According to HSE06+D3(BJ), SiSbS3 (R-3, no. 148) has a median photon energy of the optical transitions of 4.694 eV.
At the GW (G₀W₀@r2SCAN) level, MgAs4 (P21/c) shows a median photon energy of the optical transitions of 4.345 eV.